Computed values

tetragonal SrZrPd2 in P4/mmm, tetragonal, v_Sr⁰ defect, 32-atom cell; r2SCAN; mean outward shift of the defect site's first shell of neighbours -0.090 Å; largest shift of a host atom 0.472 Å
orthorhombic W6PCl17 in Imm2, orthorhombic, v_Cl⁰ defect (site 6 of 8), 24-atom cell; r2SCAN+rVV10; mean outward shift of the defect site's first shell of neighbours 0.233 Å; largest shift of a host atom 0.233 Å
orthorhombic GdAlO3 in Imma, orthorhombic, v_O⁰ defect (5-fold site), 40-atom cell; PBEsol; mean outward shift of the defect site's first shell of neighbours 0.013 Å; largest shift of a host atom 0.040 Å
cubic V6WGe in Pm-3, cubic, Va_Ge⁰ defect, 32-atom cell; r2SCAN; mean outward shift of the defect site's first shell of neighbours 0.022 Å; largest shift of a host atom 0.036 Å